Computed values

| Formula | Symmetry | Case | Theory | Result |
|---|---|---|---|---|
| tetragonal SrPbCdCl6 | P42nm, #102 | - | r²SCAN+rVV10 | nearest neighbours (Cd–Cl) 2.63 Å; nearest neighbours (Pb–Cl) 2.86 Å; nearest neighbours (Sr–Cl) 2.86 Å |
| orthorhombic YRu2Ge3 | Cmcm, #63 | Ru-99 Moessbauer spectrometry | r²SCAN | mean isomer shift against Ru metal -0.45 mm/s |
| Sr3MnTi2O9 | P-3m1 | - | r²SCAN+U | gap slope with pressure 38.1 meV/GPa; calculated gap slope with log volume -7.18 eV; calculated least direct gap slope with log volume -7.14 eV; log moment slope with log volume 0.49; hydrostatic bulk modulus 188 GPa |
| orthorhombic ZrCo2Ni | Cmcm, #63 | - | r²SCAN | resistivity times mean free path along worst axis 36.7 ×10⁻¹⁶ Ω m² |
| Ba6IrIn2 | P21/c | - | r²SCAN | site moments (Ir) 0.08 μB; site moments (In) 0.42 μB |
| rhombohedral AsP3 | R3m, #160 | - | r²SCAN+rVV10 | electron density of states mass 1.2 m_e; effective density of conduction states at 300 K 3.4e+19 per cm³; distance to the next conduction band 0.82 eV; hole mass 0.52 m_e; hole density of states mass 1.5 m_e; effective density of valence states at 300 K 4.7e+19 per cm³ |
| tetragonal La5PdZn4 | P4/mmm, #123 | - | r²SCAN | wavelength (dip in reflectance) 620 nm; reflectance (dip in reflectance) 56 % |
| orthorhombic PdCuAu5 | Cmmm, #65 | - | r²SCAN | volume 17.8 Å³/atom |